DFT results

At the DFT (r2SCAN) level, YInSe3 [R3m] shows a K0 of 28 GPa.
At the r2SCAN+U+rVV10 level, triclinic Mn7Sb10O18Cl8 [P-1] shows a K0 of 31 GPa.
According to DFT (r2SCAN), rhombohedral CdGa4P4S [R3m] has a K0 of 81 GPa.
According to r2SCAN+rVV10, orthorhombic LiSbSe2 [Pnma] has a K0 of 31 GPa.
According to DFT (r2SCAN), ZnAlAsS [Pca21] has a K0 of 74 GPa.
At the DFT (r2SCAN) level, orthorhombic La3Cu4Ga4 [Immm] shows a K0 of 79 GPa.
According to r2SCAN+rVV10, Hf4In5Al [P4/m] has a K0 of 106 GPa.
At the r2SCAN+U level, triclinic Ni9O10 [P-1] shows a K0 of 189 GPa.
According to DFT (r2SCAN), triclinic Sr24MgIr7O48 [P-1] has a K0 of 100 GPa.
At the DFT (r2SCAN) level, Y5ZrN6 [C2/m] shows a K0 of 185 GPa.
According to r2SCAN+rVV10, hexagonal Mg3In [P63/mmc] has a K0 of 45 GPa.
According to r2SCAN+rVV10, cubic Y3AlO [Pm-3m] has a K0 of 91 GPa.
At the r2SCAN+U level, cubic CoRh2O4 [Fd-3m] shows a K0 of 201 GPa.
According to DFT (r2SCAN), tetragonal Fe2BeSi [I4/mmm] has a K0 of 144 GPa.
According to r2SCAN+rVV10, Rb2HgO2 [I4/mmm] has a K0 of 32 GPa.
According to r2SCAN+rVV10, orthorhombic KBaPS4 [Pnma] has a K0 of 21 GPa.
According to DFT (r2SCAN), tetragonal Ti8FeCu3 [P4/mmm] has a K0 of 139 GPa.
According to r2SCAN+U, Zn2Fe(PO4)2 [P21/c] has a K0 of 79 GPa.
According to DFT (r2SCAN), triclinic AgSi23O48 [P1] has a K0 of 37 GPa.
According to r2SCAN+D4, orthorhombic YAsTe [Pnma] has a K0 of 71 GPa.
At the r2SCAN+rVV10 level, CaIn2O4 [Fd-3m] shows a K0 of 140 GPa.
At the r2SCAN+rVV10 level, GdAuTe2 [P3m1] shows a K0 of 59 GPa.
According to DFT (r2SCAN), CaNb2O4 [Pbcm] has a K0 of 167 GPa.
At the DFT (r2SCAN) level, CdInCrS4 [Imma] shows a K0 of 79 GPa.
At the r2SCAN+U level, thortveitite (Sc2Si2O7) shows a K0 of 173 GPa.
According to DFT (r2SCAN), antiperovskite Sr3SnO [Pm-3m] has a K0 of 49 GPa.
At the r2SCAN+rVV10 level, monoclinic InGaAl2O6 [C2/m] shows a K0 of 150 GPa.
At the DFT (r2SCAN) level, NaCd4As3 [R-3m] shows a K0 of 41 GPa.
According to DFT (r2SCAN), Ca2Ag3 [Cmce] has a K0 of 49 GPa.
According to DFT-PBEsol, monoclinic Hf5ZrN6 [C2/m] has a K0 of 282 GPa.
At the DFT (r2SCAN) level, rhombohedral Sc6ReO12 [R-3] shows a K0 of 179 GPa.
According to r2SCAN+rVV10, SrAu2 [Imma] has a K0 of 68 GPa.